First-principles data

| compound | system | theory | remark | polarization reversal barrier [meV per formula unit] |
|---|---|---|---|---|
| wurtzite GaN with La on 16.7% of the cation sites | (0001) film at -2% biaxial strain, one quasi-random Ga40La8N48 cell, uniform polarization reversal through the layered hexagonal structure | HSE06 on r2SCAN+rVV10 geometries | not checked against measurements | 457.2 |